polar orthorhombic (Pca21) HfO2 with Sc on 6.25% of the cation sites and compensating vacancies on 1.56% of the O sites, clamped to the polar phase's (111) plane at +1% biaxial strain, in its own lowest orientation, one quasi-random Hf30Sc2O63 cell by PBEsol (remark: not checked against measurements) → energy relative to the polar Pca21 film 0.0 meV per formula unit